{"formula": "V₃MoS₈", "sg": "Cm", "case": "evaluated at temperature T = 300 K", "xc": "r2SCAN+rVV10", "remark": "metallic, and in good metals electrons carry most of the heat; the lattice part leaves out scattering by electrons, so may be too high", "lattice thermal conductivity [W/m·K]": 34, "isotopically pure κ_ph [W/m·K]": 36, "lattice thermal conductivity at a grain size of 100 nm [W/m·K]": 18, "lattice contribution to the thermal diffusivity [mm²/s]": 17, "isochoric heat capacity per unit volume [MJ/(m³ K)]": 2.01, "heat-capacity-weighted anharmonic phonon linewidth as a percentage of frequency": 0.46}